Calculated properties

Task: estimate the LDA on r2SCAN+rVV10 geometries result for a shorted capacitor of wurtzite Al0.67Sc0.33N (0001) on Pt(111) and under Pd(111) (8 cation planes thick, ordered alloy with zigzag chains of the rarer cation, fcc Pt and fcc Pd strained to fit the film, abrupt single-domain model, at the top electrode) (remark: the same calculation in r2SCAN+rVV10 missed its lab check; includes any change in the interface's bonding).
Answer: change in the electron barrier on polarization switching (pointing away from the electrode minus toward it) 0.23 eV